Calculated properties

| Formula | Case | Method | Average distance between the defect C atom and 4 neighboring Hf atoms [angstrom] | Total spin moment m_spin [μ_B] |
|---|---|---|---|---|
| ferroelectric orthorhombic hafnium oxide | C–vacancy defect pair (C(O)–V(O)), net charge -2, oxygen site of coordination number 4, defect symmetry C1 | DFT (r2SCAN) | 2.111 | 0 |